Computed values

According to SevenNet-l3i5 (machine-learned potential), Sn2GeSi9 (P3m1, no. 156) (under uniaxial strain of +1.2% in the [0001] direction) (remark: without LO-TO splitting) has a highest optical phonon frequency at Γ of 430 cm^-1. According to PBEsol, PtZn2 (P-3m1, no. 164) (with the lattice vectors of PtAu2) (remark: without LO-TO splitting) has a highest optical phonon frequency at Γ of 133 cm^-1. At the PBEsol level, Si5C3Ge2 (I-4m2, no. 119) (under biaxial strain of +0.8% in the (001) plane) (remark: without LO-TO splitting) shows a highest optical phonon frequency at Γ of 714 cm^-1. At the r2SCAN level, Ca2WO5 (C2, no. 5) (remark: without LO-TO splitting) shows a highest optical phonon frequency at Γ of 835 cm^-1. According to r2SCAN, YScZn4 (C2/m, no. 12) (with the lattice vectors of YScAg4) (remark: without LO-TO splitting) has a highest optical phonon frequency at Γ of 209 cm^-1. At the PBEsol level, CdGaPSe (R3m, no. 160) (remark: without LO-TO splitting) shows a highest optical phonon frequency at Γ of 326 cm^-1. According to optPBE-vdW, PtSSe (C2/m, no. 12) (under biaxial strain of +1.2% in the (100) plane) (remark: without LO-TO splitting) has a highest optical phonon frequency at Γ of 307 cm^-1. According to r2SCAN, In3Al4P4As3 (R3m, no. 160) (under 2 GPa pressure) (remark: without LO-TO splitting) has a highest optical phonon frequency at Γ of 466 cm^-1. At the r2SCAN level, hcp Ru (remark: without LO-TO splitting) shows a highest optical phonon frequency at Γ of 260 cm^-1. According to PET-OMAD-S (machine-learned potential), AgCu5 (P4/mmm, no. 123) (under uniaxial strain of -0.75% in the [110] direction) (remark: without LO-TO splitting) has a highest optical phonon frequency at Γ of 246 cm^-1. According to PET-OMat-S (machine-learned potential), Ta2NbRu2Cu (P4mm, no. 99) (remark: doubtful: it relaxed to a cell whose proportions differ from the given one's by over 8%; without LO-TO splitting) has a highest optical phonon frequency at Γ of 198 cm^-1. According to PET-MAD-S 1.6 (machine-learned potential), LaIrAs (I41md, no. 109) (under biaxial strain of -1% in the (100) plane) (remark: without LO-TO splitting) has a highest optical phonon frequency at Γ of 241 cm^-1.